First-principles data

## O at an interstitial site near the interface between (1-100)-oriented 4H-SiC and its SiO2 overlayer, 1.8 Å into 4H-SiC from interface 2, bonded to 1 C + 1 Si at charge +2 and to 3 Si at charge -2
HSE06 hybrid DFT results
remark: one site in one model; one charge is only metastable; includes a wider rearrangement of the stack; the defect moves or rebonds away from this site; this method missed its lab check; includes rebonding
mass-weighted distortion ΔQ (0/-2): 12.4 amu^½ Å

## hexagonal GaN, interstitial N adjacent to a Mn atom occupying a Ga lattice site, charge -1, spin 2, about Cs symmetry, nucleus: Ga with 5 N at 1.93 to 2.03 Å, 3.16 Å from the atom with the most spin
DD-PBE0 on HSE06 geometries results
remark: the isotropic part lacks core polarization
isotropic hf interaction constant a of ⁶⁹Ga: 21.1 MHz
axial hyperfine coupling constant b of ⁶⁹Ga (with A∥ = a + 2b): 1.33 MHz

## a single Co adatom at a close-packed step of Pd(100)
transition-state theory on r2SCAN+rVV10 with PBEsol's prefactor results
remark: this method missed its lab check on barriers; the slab's magnetism may be an artefact; the prefactor is assumed, and may be tenfold off
push-out rate per path for descending the step at 25 °C: 6300 s⁻¹
push-out rate per path for descending the step at 100 °C: 370000 s⁻¹
push-out rate per path for descending the step at 250 °C: 3.9e+07 s⁻¹
push-out rate per path for descending the step at 400 °C: 5.1e+08 s⁻¹

## monoclinic ZrO2, Ta atom occupying a Zr lattice site adjacent to a Ca atom occupying a Zr lattice site, charge 0, spin 1/2, about C1 symmetry, nucleus: O with 3 Zr at 2.04 to 2.18 Å, 2.8 Å from the atom with the most spin
r2SCAN on HSE06 geometries results
remark: this charge is never the stable one; in a test radical the isotropic part was over 25% off the all-electron value
a_iso(¹⁷O): -9.69 MHz
¹⁷O dipolar hyperfine coupling T (A∥ = a_iso + 2T): -9.53 MHz

## silyl-transfer reaction WOCl4 + Si2Cl6 → WO(SiCl3)Cl3 + SiCl4 in the gas phase
transition-state theory with Eckart tunneling on ωB97M-V//ωB97X-D3(BJ) results
remark: not checked against measurements
log10 P_rxn (per collision, T = 100 °C, high-pressure limit): -34.1
log10 P_rxn (per collision, T = 200 °C, high-pressure limit): -28.2
log10 P_rxn (per collision, T = 300 °C, high-pressure limit): -24.4
log10 P_rxn (per collision, T = 400 °C, high-pressure limit): -21.7

## gaseous Al(O)Me, name: methyloxoaluminium
binary-encounter-Bethe (BEB) theory on G0W0 levels//ωB97X-D3(BJ) results
remark: this method missed its lab check
maximum of the total ionization cross section σ_ion(E) for electron collisions: 8.33 Å²

## the reaction cyclo[C(CH3)(NCH3)N(CH3)SiH]* → SiHC(CH3)(NCH3)2* on Ni(111)
RPBE//rev-vdW-DF2 results
remark: not checked against measurements
surface reaction energy ΔE, each adsorbate in its own cell: 0.84 eV

## SiHCl3(ads) → SiHCl2(ads) + Cl(ads) on Si-terminated Mo3Si(110), PF3-precovered at 3.7 nm⁻², surface cell area 1.35 nm²
r2SCAN+rVV10//rev-vdW-DF2 results
remark: the same calculation in rev-vdW-DF2 missed its lab check on clean surfaces' barriers; a lower path, on which other bonds change too, may exist; it binds differently on the clean surface; the clean surface's value is doubtful
transition-state energy relative to that on the clean surface, both referenced to the gas phase: 0.67 eV

## unmodified copper (100), ordered monolayer of the alkyne C8H6 (R-C≡CH → RCC* + ½ H2, R = phenyl), packing density 3.94 molecules/nm², 2 per supercell
BEEF-vdW on rev-vdW-DF2 geometries results
remark: this kind of calculation missed its lab check; such changes were mostly too negative
WF shift vs. uncoated substrate: -1.22 eV

## interstitial H near the interface of GeO2 on Ge(110), 1.3 Å into the amorphous GeO2 from interface 2, bonded to 1 O at charge +1, bonded to 1 O at charge -1
r2SCAN meta-GGA results
remark: one site in one model; one charge is only metastable; its rebonding leaves an atom further out short of a bond; the H stays a proton, with its electrons on the stack's own atoms; its depth differs with its charge; the same calculation in HSE06 missed its lab check
Fermi energy relative to the Ge VBM at which charge states 0 and -1 are equally stable: 0.30 eV

## CaF2(111) facet, reaction Ca* + F* + CH3OH(g) → Ca(OCH3)* + HF(g) at a top Ca atom (originally bonded to 7 F), 1.52 nm² surface cell
r2SCAN+rVV10 results
remark: not checked against measurements
reaction energy ΔE for taking up the ligand: 0.82 eV

## intermediate of the gas-phase silylation Ni(CH2CHCH2)Cp + Si2Cl6 → Ni(SiCl3)Cp + SiCl3CH2CHCH2, on the singlet surface, with no reacting bonds present except the existing Ni–C and the new Ni–Si
ωB97X-D3(BJ) results
silicon–carbon distance for the bond that the reaction forms: 2.85 Å
Mayer bond index of the Si-C bond that the reaction creates: 0.10

## HfO2/SiO2 on Si(001), added S atom (bonded to 1 H at 1.34 Å and 1 Si at 2.13 Å with an angle of 97°; 0.4 Å into the amorphous SiO2 from the Si/SiO2 interface at the channel's upper face) at a Si dangling bond (backed by two Si and one O) with added SH (charge 0; at the Si/SiO2 interface at the channel's upper face) in a stack
HSE06 hybrid DFT results
remark: one small model of the interface
ground-state IAO charge of S: -0.26 e

## a bilayer of ZrSSe (S-Zr-Se from the bottom) on ZrSe2 with its upper layer shifted 5/6 of the cell's long diagonal from AbC CbA stacking, sites lettered from the bottom, anions in capitals, strained to a common lattice, AbC AcB is at 1/3
r2SCAN+rVV10 results
remark: not checked against measurements
relative energy ΔE (reference: AbC AcB stacking): 38.82 meV per unit cell
perpendicular distance between facing atomic planes of neighbouring layers: 3.406 Å
potential step ΔV (upper minus lower vacuum): -95.3 mV

## amorphous InGaO_x (In/Ga = 1/5), Ga atom (bonded to 5 O; 2.48 Å from the defect) at interstitial H (charge -1; as a hydroxyl; nearest metals Ga at 2.5 Å, Ga at 2.5 Å, Ga at 2.6 Å, Ga at 2.6 Å and Ga at 2.9 Å)
HSE06 on r2SCAN geometries results
remark: such values missed their lab check; a learned potential made the glass; metals trap two of the electrons, and in HSE06 such forms are almost never as stable as charge +1; includes a lasting rearrangement of the glass
⁷¹Ga NMR quadrupolar coupling parameter C_Q: -22.2 MHz

## Ti-N bond cleavage of TiF3-NH2 by aqueous HO2⁻ with retention of its O-O bond, as a cluster model of the oxidised surface of a nitride of Ti, with 3 extra explicit water molecules and 1 M etchant, route where the new group first attaches to the metal
ωB97M-V/C-PCM//B3LYP-D4 results
remark: this method missed its lab check; the metal has fewer neighbors than in many solids, so may react far more easily than its film; the metal may hold too few waters; ωB97M-V's barriers on metals are below measured ones
Gibbs free energy barrier at 25 °C (largest rise from the reactants or any preceding minimum): 32.0 kJ/mol
log₁₀(k_TST/s⁻¹) per bond (25 °C, [etchant] = 1 M): 7.2

## amorphous InZnO_x (In/Zn = 2/1), O atom (bonded to 3 In; 3.90 Å from the defect) at an O vacancy holding two H (charge 0; as two H on metals; the missing O was bonded to 3 In and 1 Zn; nearest metals In at 2.0 Å, In at 2.1 Å, In at 2.4 Å, Zn at 2.7 Å and In at 3.3 Å)
r2SCAN meta-GGA results
remark: such values missed their lab check; a learned potential made the glass
¹⁷O quadrupolar coupling constant C_Q: 3.75 MHz
electric field gradient asymmetry parameter: 0.49

## Cu(Me-amd) adsorbed on Al/Cu-terminated θ-CuAl2(101), Me-amd: N,N'-dimethylacetamidinate
r2SCAN+rVV10//rev-vdW-DF2 results
remark: the same calculation in rev-vdW-DF2 missed its lab check on binding energies
Gibbs free energy change on adsorption (harmonic) at 200 °C and 10 Pa: -3.89 eV
Gibbs free energy change on adsorption (harmonic) at 300 °C and 10 Pa: -3.59 eV
Gibbs free energy change on adsorption (harmonic) at 400 °C and 10 Pa: -3.28 eV

## Ni3Si in Pm-3m, vacancy-mediated migration of Ru, Ni sublattice, paired with V_Ni, rich limits at the elemental references or the onset of spontaneous vacancy formation, other compounds not considered
r2SCAN meta-GGA results
remark: this method missed its lab check; an upper bound; diffusion in real samples may be far faster
diffusion activation energy at the equilibrium vacancy concentration under Ni-rich conditions: 2.66 eV
diffusion activation energy at the equilibrium vacancy concentration under Si-rich conditions: 2.08 eV

## Si dangling bond back-bonded to two Si and one O near the HfO2/Si(001) interface, 0.6 Å into the Si from interface 2, the lower (001) face of Si against HfO2, total charge -1, reaction: Si-H + H in a bond of the channel → bare Si + H2
HSE06 hybrid DFT results
remark: one path at one site in one model; the bonds that change differ from those named; an end point may not be fully relaxed; the path dips below its end; this method missed its lab check
energy of the final state relative to the neutral dangling bond alone, H2 in the gas and an electron at the conduction edge of Si: 0.18 eV

## HfO2(-111) (monoclinic, hydroxylated, terminal OH 2.3/nm², bridging OH 2.3/nm²), band of the Hf-O stretch of OH bonded to Hf (one mode per cell) at the reacting site before the step O-H* + TiCl4 → O-TiCl3* + HCl, cell area 1.3 nm²
DFT (PBEsol) results
remark: not checked against measurements; less sure, as it couples to atoms that were held; rough, from few k-points
total in-plane IR intensity per cell (both components added): 28 km/mol

## zinc-blende Si0.5Ge0.5, Co atom occupying a Si lattice site, an ordered alloy, charge -1, spin 1, about Cs symmetry, nucleus: Si with 4 Ge at 2.39 to 2.41 Å, 3.93 Å from the atom with the most spin, mean of 4 alike
r2SCAN on HSE06 geometries results
spin-up minus spin-down electron count in the atom's Voronoi cell: 0.022 electrons

## zinc-blende InP in F-43m, Na atom occupying an In lattice site, spin magnetic moments of 1 and 0 μB in charge states -1 and -2, respectively
HISS results
remark: such values missed their lab check
Eem^vert (e⁻ capture, initial q = -1): 0.64 eV
vertical photoionization energy for hole emission from charge state -1: 1.09 eV

## an extra Sn atom in amorphous Zr2Al2O7, mean over cells' lowest sites
HSE06 on r2SCAN geometries results
remark: not checked against measurements; a learned potential made the glass; charge or spin leaves the guest in some cells; a charge between them is left out, as it didn't stay on the guest
(+2/0) charge transition level above the VBM: 3.88 eV